Calculated properties

formula	symmetry	theory	result
PbScPuO₆	P3̄1c, #163	r²SCAN shifted to the HSE06 gap	refractive index n (λ → ∞) 2.37; ε_inf 5.61; refractive index at 589 nm 2.63; optical birefringence (λ → ∞) 0.108; birefringence at 589 nm 0.026; E_onset (direct absorption, α = 1/μm) 2.39 eV
Mo12Al3Si	Pmmm	r²SCAN	unscreened Drude ħω_p 4.37 eV; lowest principal unscreened plasma frequency 4.07 eV; lowest volume plasmon energy Ep 21.76 eV; αs (opaque sample) 38 %; visible light transmittance of a 10 nm film 13 %; width of the hyperbolic region 0.00 eV